Computed values

Ac$_{3}$AgSiS$_{7}$ in P6$_{3}$ by DFT-r2SCAN -> formation energy -1.90 eV per atom
ScPdGa$_{3}$ intermetallic in Pm-3m by DFT-r2SCAN -> formation energy -0.63 eV per atom
PdAgAuAl in P4mm by DFT-r2SCAN -> formation energy -0.44 eV per atom
Rb$_{2}$TeO$_{3}$ in P-3 by DFT-r2SCAN -> formation energy -1.61 eV per atom
Sr$_{5}$Zn$_{2}$ intermetallic in C2/c by DFT-r2SCAN -> formation energy -0.09 eV per atom
Ca$_{3}$Au$_{7}$Sn$_{4}$ intermetallic in Imm2 by DFT-r2SCAN -> formation energy -0.54 eV per atom
TlTe$_{2}$S$_{4}$ in C2 by r²SCAN+rVV10 -> formation energy -0.05 eV per atom
La6Sb5Te in C2/m by r²SCAN+rVV10 -> formation energy -1.61 eV per atom